- Cd5HgS2Se4 (P3): SevenNet-0 (machine-learned potential) shear modulus (Hill average) 13.21 GPa, Young's modulus (Hill average) 36.17 GPa, elastic constant C11 64.18 GPa, elastic constant C12 39.48 GPa, elastic constant C13 33.31 GPa, elastic constant C33 72.11 GPa
- Mo3Nb2W2 (C2/m): PET-OMat-S (machine-learned potential) shear modulus (Hill average) 94.75 GPa, Young's modulus (Hill average) 251.3 GPa, Poisson's ratio (Hill average) 0.326, longitudinal speed of sound in a polycrystal 5.516 km/s, transverse speed of sound in a polycrystal 2.801 km/s, elastic Debye temperature 366.9 K
- Al2MgSSe3 (Cm): r2SCAN meta-GGA shear modulus (Hill average) 21.59 GPa, Young's modulus (Hill average) 55.51 GPa, energy of mixing from MgAl2Se4 and MgAl2S4 in the I-42m structure 4.205 meV/atom, Poisson's ratio (Hill average) 0.286, longitudinal speed of sound in a polycrystal 4.613 km/s, transverse speed of sound in a polycrystal 2.526 km/s
- Pd5Pt3Te12 (Pm): PET-OMat-S (machine-learned potential) shear modulus (Hill average) 20.04 GPa, Young's modulus (Hill average) 53.15 GPa, highest zone-centre vibration of the computed cell 184.1 cm⁻¹, energy of mixing from Pt2Te3 and Pd2Te3 in the R-3m structure 14.01 meV/atom, Poisson's ratio (Hill average) 0.326, longitudinal speed of sound in a polycrystal 2.955 km/s
- Ga5IrZr3 (P-62m): PET-OMat-S (machine-learned potential) shear modulus (Hill average) 62.94 GPa, Young's modulus (Hill average) 160.4 GPa, elastic constant C11 180.2 GPa, elastic constant C12 82.75 GPa, elastic constant C13 85.91 GPa, elastic constant C33 196.6 GPa
- aluminium nitride (AlN) (P42/mnm): PET-MAD-S 1.6 (machine-learned potential) shear modulus (Hill average) 103.6 GPa, Young's modulus (Hill average) 261.8 GPa, elastic constant C11 266.2 GPa, elastic constant C12 137.7 GPa, elastic constant C13 117.4 GPa, elastic constant C33 400.4 GPa [expt.: AlN (P63mc): shear modulus 130.8 GPa, Young's modulus 345 GPa (298 K)]
- Fe4Ge (I4/m): SevenNet-l3i5 (machine-learned potential) (remark: doubtful: it relaxed to a cell whose proportions differ from the given one's by over 8%) shear modulus (Hill average) 40.98 GPa, Young's modulus (Hill average) 111.5 GPa, elastic constant C11 179.6 GPa, elastic constant C12 83.43 GPa, elastic constant C13 132.2 GPa, elastic constant C33 159.2 GPa
- Ta4Nb4Pb (Imm2): SevenNet-0 (machine-learned potential) shear modulus (Hill average) 19.17 GPa, Young's modulus (Hill average) 55.24 GPa, highest zone-centre vibration of the computed cell 168.9 cm⁻¹, energy of mixing from Nb8Pb and Ta8Pb in the I4/mmm structure -14.30 meV/atom, Poisson's ratio (Hill average) 0.441, longitudinal speed of sound in a polycrystal 3.763 km/s